Computed values

With r2SCAN, we obtain for an O atom (bonded to 2 Ga and 1 Zn; 3.79 Å from the defect) at an O vacancy (charge 0; the missing O was bonded to 2 In and 1 Ga; nearest metals Ga at 1.1 Å, In at 2.0 Å, In at 3.0 Å, Zn at 3.2 Å and In at 3.6 Å) in a-InGaZnO4 obtained at a quenching rate of 270 K ps⁻¹ (remark: such values missed their lab check; a learned potential made the glass; includes a lasting rearrangement of the glass) a quadrupole coupling C_Q of ¹⁷O of 5.06 MHz and a field-gradient asymmetry η of 0.50.